Computed values

As$_{2}$Po$_{2}$Te (space group R-3m), start: HSE06 | G0W0@HSE06 with spin-orbit coupling | G0W0 class margin 0.27 eV | E$_{inv}$ (G0W0, negative for inverted bands) -0.43 eV | lasting inversion energy from one-shot GW -0.27 eV
Pb$_{4}$OSe$_{3}$ (space group Pm-3m), start: HSE06 | G0W0@HSE06 with spin-orbit coupling | G0W0 class margin 0.48 eV | E$_{inv}$ (G0W0, negative for inverted bands) -1.10 eV | lasting inversion energy from one-shot GW -0.48 eV
Al$_{4}$W$_{2}$Si (space group C2/m), start: HSE06 | G0W0@HSE06 with spin-orbit coupling | G0W0 class margin 0.29 eV | E$_{inv}$ (G0W0, negative for inverted bands) -0.29 eV | lasting inversion energy from one-shot GW -0.29 eV
InAlBi2 (space group P2/m), start: HSE06 | G0W0@HSE06 with spin-orbit coupling | G0W0 class margin 0.28 eV | E$_{inv}$ (G0W0, negative for inverted bands) -0.28 eV | lasting inversion energy from one-shot GW -0.28 eV
InSnTe (space group R-3m), start: HSE06 | G0W0@HSE06 with spin-orbit coupling | G0W0 class margin 0.16 eV | E$_{inv}$ (G0W0, negative for inverted bands) 0.16 eV | lasting inversion energy from one-shot GW 0.16 eV
ordered SnTe$_{0.5}$S$_{0.5}$ (space group R-3m), start: HSE06 | G0W0@HSE06 with spin-orbit coupling | G0W0 class margin 0.20 eV | E$_{inv}$ (G0W0, negative for inverted bands) 0.20 eV | lasting inversion energy from one-shot GW 0.20 eV
Ba3Sn4Ge2 (space group P-3m1), start: HSE06 | G0W0@HSE06 with spin-orbit coupling | G0W0 class margin 0.79 eV | E$_{inv}$ (G0W0, negative for inverted bands) -0.86 eV | lasting inversion energy from one-shot GW -0.79 eV
Ge$_{4}$As$_{2}$S (space group R-3m), start: HSE06 | G0W0@HSE06 with spin-orbit coupling | G0W0 class margin 0.20 eV | E$_{inv}$ (G0W0, negative for inverted bands) -0.97 eV | lasting inversion energy from one-shot GW -0.20 eV
Zn$_{4}$Ge$_{5}$As$_{6}$Te (space group F-43m), start: HSE06 | G0W0@HSE06 with spin-orbit coupling | G0W0 class margin 0.28 eV | E$_{inv}$ (G0W0, negative for inverted bands) -0.28 eV | lasting inversion energy from one-shot GW -0.28 eV
Li2BaGe (space group Pmmn), start: HSE06 | G0W0@HSE06 with spin-orbit coupling | G0W0 class margin 0.73 eV | E$_{inv}$ (G0W0, negative for inverted bands) 0.73 eV | lasting inversion energy from one-shot GW 0.73 eV
Ge$_{3}$Sb$_{2}$Se$_{3}$ (space group Pm-3m), start: HSE06 | G0W0@HSE06 with spin-orbit coupling | G0W0 class margin 0.74 eV
SnIn$_{2}$Te (space group R3m), start: HSE06 | G0W0@HSE06 with spin-orbit coupling | G0W0 class margin 0.29 eV
AgAs$_{3}$ (space group I-42d), start: HSE06 | G0W0@HSE06 with spin-orbit coupling | G0W0 class margin 0.52 eV | E$_{inv}$ (G0W0, negative for inverted bands) -0.62 eV | lasting inversion energy from one-shot GW -0.52 eV
Cd$_{2}$Hg$_{2}$RbAs$_{3}$ (space group Pmmm), start: HSE06 | G0W0@HSE06 with spin-orbit coupling | G0W0 class margin 0.11 eV | E$_{inv}$ (G0W0, negative for inverted bands) -0.11 eV | lasting inversion energy from one-shot GW -0.11 eV
Y$_{2}$GeS (space group R-3m), start: HSE06 | G0W0@HSE06 with spin-orbit coupling | G0W0 class margin 0.27 eV | E$_{inv}$ (G0W0, negative for inverted bands) -0.27 eV | lasting inversion energy from one-shot GW -0.27 eV
BiGeTe$_{3}$ (space group R-3), start: HSE06 | G0W0@HSE06 with spin-orbit coupling | G0W0 class margin 0.40 eV | E$_{inv}$ (G0W0, negative for inverted bands) 0.40 eV
SnAs$_{2}$Te$_{4}$ (space group R-3m), start: HSE06 | G0W0@HSE06 with spin-orbit coupling | G0W0 class margin 0.46 eV | E$_{inv}$ (G0W0, negative for inverted bands) 0.46 eV
Bi$_{2}$Sb (space group P-3m1), start: HSE06 | G0W0@HSE06 with spin-orbit coupling | G0W0 class margin 0.06 eV | E$_{inv}$ (G0W0, negative for inverted bands) -1.82 eV | lasting inversion energy from one-shot GW -0.06 eV
CaAuAs (space group P63/mmc), start: HSE06 | G0W0@HSE06 with spin-orbit coupling | G0W0 class margin 0.89 eV
HfAsSe (space group Immm), start: HSE06 | G0W0@HSE06 with spin-orbit coupling | G0W0 class margin 0.17 eV | E$_{inv}$ (G0W0, negative for inverted bands) -0.17 eV | lasting inversion energy from one-shot GW -0.17 eV
Au$_{2}$SrBaAs$_{2}$ (space group Pmma), start: HSE06 | G0W0@HSE06 with spin-orbit coupling | G0W0 class margin 0.70 eV | E$_{inv}$ (G0W0, negative for inverted bands) -0.79 eV | lasting inversion energy from one-shot GW -0.70 eV
yttrium platinum bismuthide (YPtBi) (space group F-43m), start: HSE06 | G0W0@HSE06 with spin-orbit coupling | G0W0 class margin 0.92 eV | E$_{inv}$ (G0W0, negative for inverted bands) -0.92 eV | lasting inversion energy from one-shot GW -0.92 eV
PbHgO3 (space group R-3c), start: HSE06 | G0W0@HSE06 with spin-orbit coupling | G0W0 class margin 0.19 eV | E$_{inv}$ (G0W0, negative for inverted bands) 0.19 eV | lasting inversion energy from one-shot GW 0.19 eV
K2ZnSn (space group P63/mmc), start: HSE06 | G0W0@HSE06 with spin-orbit coupling | G0W0 class margin 0.04 eV | E$_{inv}$ (G0W0, negative for inverted bands) 0.04 eV